Task: estimate the HSE06 hybrid DFT result for Al2RuCu (space group Fm-3m).
Answer: elastic stiffness constant C44 112.7 GPa and Poisson's ratio νH in the Hill approximation 0.352

Q: What does GFN1-xTB (tight binding) give for Al₄Ga₂P₃As₃ (space group P3m1, #156)?
A: The elastic stiffness constant C44 is 26.69 GPa, the Poisson's ratio νH in the Hill approximation is 0.286, the empirical Vickers hardness estimate is 5.030 GPa, the vL (polycrystal) is 5.582 km s⁻¹, the shear sound speed (polycrystalline) is 3.058 km s⁻¹ and the Debye temperature from elastic wave velocities is 362.5 K.

Q: What does PET-OMAD-S (machine-learned potential) give for Al₂GaBN₄ (space group P3m1, #156)?
A: The elastic stiffness constant C44 is 99.50 GPa, the Poisson's ratio νH in the Hill approximation is 0.310, the empirical Vickers hardness estimate is 14.03 GPa, the vL (polycrystal) is 9.045 km s⁻¹, the shear sound speed (polycrystalline) is 4.746 km s⁻¹ and the Debye temperature from elastic wave velocities is 743.8 K.

Q: What does DFT (PBEsol) give for Ga₂CuAuSe₄ (space group I4̄2m, #121)?
A: The elastic stiffness constant C44 is 30.54 GPa, the largest normal-mode wavenumber at the simulation cell's Brillouin-zone center is 249.2 1/cm, the Poisson's ratio νH in the Hill approximation is 0.352, the vL (polycrystal) is 3.883 km s⁻¹, the shear sound speed (polycrystalline) is 1.855 km s⁻¹ and the Debye temperature from elastic wave velocities is 219.0 K.

Q: What does SevenNet-l3i5 (machine-learned potential) give for CdZnGe2Sb4 (space group I-4)?
A: The elastic stiffness constant C44 is 12.15 GPa, the Poisson's ratio νH in the Hill approximation is 0.364, the vL (polycrystal) is 3.068 km s⁻¹, the shear sound speed (polycrystalline) is 1.417 km s⁻¹ and the Debye temperature from elastic wave velocities is 150.8 K.

Q: What does PET-OMat-S (machine-learned potential) give for AuAgBa₂P₂ (space group P6̄m2, #187)?
A: The elastic stiffness constant C44 is 27.20 GPa, the Poisson's ratio νH in the Hill approximation is 0.264, the vL (polycrystal) is 3.806 km s⁻¹, the shear sound speed (polycrystalline) is 2.157 km s⁻¹ and the Debye temperature from elastic wave velocities is 239.5 K.

Q: What does PET-OMat-S (machine-learned potential) give for Zn₃LiBa₄Ge₄ (space group I4̄2m, #121)?
A: The elastic stiffness constant C44 is 15.37 GPa, the Poisson's ratio νH in the Hill approximation is 0.230, the vL (polycrystal) is 3.285 km s⁻¹, the shear sound speed (polycrystalline) is 1.945 km s⁻¹ and the Debye temperature from elastic wave velocities is 212.7 K.

Q: What does MACE-MPA-0 (machine-learned potential) give for Mg2KInS4 (space group I-42m)?
A: The elastic stiffness constant C44 is 17.21 GPa, the Poisson's ratio νH in the Hill approximation is 0.348, the vL (polycrystal) is 4.303 km s⁻¹, the shear sound speed (polycrystalline) is 2.076 km s⁻¹ and the Debye temperature from elastic wave velocities is 234.8 K.

Task: estimate the MACE-MPA-0 (machine-learned potential) result for ordered Mg₀.₂₅Hg₀.₂₅Zn₀.₅S (space group R3m, #160).
Answer: elastic stiffness constant C44 19.87 GPa, Poisson's ratio νH in the Hill approximation 0.328, vL (polycrystal) 4.481 km s⁻¹, shear sound speed (polycrystalline) 2.270 km s⁻¹ and Debye temperature from elastic wave velocities 267.9 K

Task: estimate the DFT (PBEsol) result for GaNiPt (space group P6₃/mmc, #194).
Answer: elastic stiffness constant C44 55.51 GPa, Poisson's ratio νH in the Hill approximation 0.344, vL (polycrystal) 4.790 km s⁻¹, shear sound speed (polycrystalline) 2.336 km s⁻¹ and Debye temperature from elastic wave velocities 332.2 K

Task: estimate the PET-MAD-S 1.6 (machine-learned potential) result for WCaS₄ (space group I4₁/a, #88).
Answer: elastic stiffness constant C44 16.07 GPa, Poisson's ratio νH in the Hill approximation 0.328, vL (polycrystal) 4.055 km s⁻¹, shear sound speed (polycrystalline) 2.050 km s⁻¹ and Debye temperature from elastic wave velocities 237.0 K

Q: What does PET-MAD-S 1.6 (machine-learned potential) give for HfAg₂Cl₆ (space group R3̄, #148)?
A: The elastic stiffness constant C44 is 6.41 GPa, the Poisson's ratio νH in the Hill approximation is 0.319, the vL (polycrystal) is 2.381 km s⁻¹, the shear sound speed (polycrystalline) is 1.227 km s⁻¹ and the Debye temperature from elastic wave velocities is 139.3 K.

Task: estimate the PET-OMat-S (machine-learned potential) result for InMoTiC (space group P6₃mc, #186).
Answer: elastic stiffness constant C44 92.88 GPa, Poisson's ratio νH in the Hill approximation 0.247, vL (polycrystal) 5.760 km s⁻¹, shear sound speed (polycrystalline) 3.338 km s⁻¹ and Debye temperature from elastic wave velocities 448.9 K

Q: What does PET-OMat-S (machine-learned potential) give for TaNi (space group P4/nmm)?
A: The elastic stiffness constant C44 is 97.30 GPa, the Poisson's ratio νH in the Hill approximation is 0.345, the vL (polycrystal) is 4.663 km s⁻¹, the shear sound speed (polycrystalline) is 2.269 km s⁻¹ and the Debye temperature from elastic wave velocities is 311.0 K.

Q: What does DFT (PBEsol) give for CuInYMg (space group F4̄3m, #216)?
A: The elastic stiffness constant C44 is 40.11 GPa, the isotropically averaged Drude plasma energy is 5.169 eV, the ρ0λ averaged over transport directions is 14.56 10⁻¹⁶ Ω m², the Poisson's ratio νH in the Hill approximation is 0.319, the vL (polycrystal) is 4.224 km s⁻¹ and the shear sound speed (polycrystalline) is 2.176 km s⁻¹.

Task: estimate the HSE06 hybrid DFT result for SnIrMgLi (space group F4̄3m, #216).
Answer: elastic stiffness constant C44 83.73 GPa, Poisson's ratio νH in the Hill approximation 0.302, vL (polycrystal) 4.548 km s⁻¹, shear sound speed (polycrystalline) 2.423 km s⁻¹ and Debye temperature from elastic wave velocities 319.4 K